Sc₃RhNi₂(110) slab (P4/mmm), 8.9 Å film
functional: BEEF-vdW
density of states N(E) averaged over approximately E_F ± 0.2 eV: 0.631 states/eV per atom

Mg₃HfNi₈ (Cm), neutral nickel vacancy (site 2 of 4), 36-atom cell, from the pure elements
functional: BEEF-vdW
remark: doubtful: it includes the strain energy of another functional's geometry
defect formation energy: 1.35 eV

Ca₂MnSnSe₄ (P2/m)
functional: r2SCAN
theoretical largest energy gap near the Fermi level: 1.201 eV
theoretical highest occupied to lowest unoccupied eigenvalue gap: 1.201 eV

In₃Al₂Sb₅ (Cm), neutral aluminum-on-indium antisite defect (site 1 of 2), 30-atom cell
functional: r2SCAN
theoretical largest energy gap near the Fermi level: 0.815 eV
theoretical highest occupied to lowest unoccupied eigenvalue gap: 0.815 eV

Cs₅H₄Br(100) slab (C2/m), 13.2 Å film
functional: r2SCAN+D3(BJ)
surface energy γ: 0.22 J m⁻²

Cu₅NiSn₂ (Pmm2)
functional: MACE-MPA-0 (machine-learned potential)
shear modulus (VRH average): 39.53 GPa
Hill Young's modulus E_H: 106.6 GPa
maximum zone-centre phonon frequency ω_max of the modelled cell: 202.1 cm^-1
alloy formation enthalpy from the Pmmn parent compounds Cu₃Sn and Ni₃Sn: -2.857 meV atom⁻¹
ν_VRH: 0.348
polycrystalline longitudinal elastic wave velocity v_l: 4.335 km/s

SrGeP₂O₈ (C2/m), substitutional lead on the germanium site, 1 in 4
functional: HSE06
theoretical largest energy gap near the Fermi level: 4.360 eV
theoretical highest occupied to lowest unoccupied eigenvalue gap: 4.360 eV

Rh₃Pt₇(100) slab (C2/m), 6.9 Å film
functional: r2SCAN+SOC
remark: doubtful: it includes the strain energy of another functional's geometry
surface energy γ: 2.20 J m⁻²

Sr3SeTe2 (Immm), (001) surface, 13.8 Å film
functional: r2SCAN
electron affinity: 2.63 eV

Co₃Si₂ (P3̄m1), substitutional antimony on the silicon site, 1 in 12
functional: optB86b-vdW
density of states N(E) averaged over approximately E_F ± 0.4 eV: 0.479 states/eV per atom

Pd₂ZnIn (P4/mmm), neutral indium vacancy, 32-atom cell, from the pure elements
functional: LDA
remark: doubtful: it includes the strain energy of another functional's geometry
defect formation energy: 1.81 eV

Ti₅Ru₄Al (P4/mmm)
functional: MGGAC
density of states N(E) averaged over approximately E_F ± 0.2 eV: 0.458 states/eV per atom